Simulation summary

Calculations on the initial uptake of MoOCl4 after the inhibitor acetylacetone (enol) (100 Pa; a full layer wherever it stays) on bare Mo(110) vs. a-SiO$_2$ (4.1 OH/nm²) (precursor partial pressure 10 Pa) with transition-state theory on r²SCAN+rVV10 (no better than guessing on published processes) (remark: this method missed its lab check on sticking probabilities; first steps on ideal surfaces, not a film's selectivity; one patch of a glass that a learned potential made; the limits are for a further step that takes 1 s or no time; the slab has a lower form; this approach missed its lab check on selectivity; uptake on Mo(110) may be too high) yield a lower bound on log10(r$_{uptake}$ on Mo(110) / r$_{uptake}$ on SiO$_2$) at 400 °C of -3.8, a lower bound on log10(r$_{uptake}$ on Mo(110) / r$_{uptake}$ on SiO$_2$) at 550 °C of -5.5, an upper limit of log10 of the uptake rate on Mo(110) over that on SiO$_2$ at 400 °C of 1.8 and an upper limit of log10 of the uptake rate on Mo(110) over that on SiO$_2$ at 550 °C of 2.3.